Simulation summary

* RuIr2Co9 in P-6m2: MACE-MPA-0 (machine-learned potential) formation energy per atom 0.07 eV atom⁻¹
* La5PSe4 in I4/mmm: MS1 (remark: doubtful: it includes the strain energy of another functional's geometry) formation energy per atom -2.01 eV atom⁻¹
* Y2NbVO8 in I-4m2: LAK (remark: doubtful: it includes the strain energy of another functional's geometry) formation energy per atom -3.34 eV atom⁻¹
* Al3AsP2 in Cc: MACE-MPA-0 (machine-learned potential) formation energy per atom -0.59 eV atom⁻¹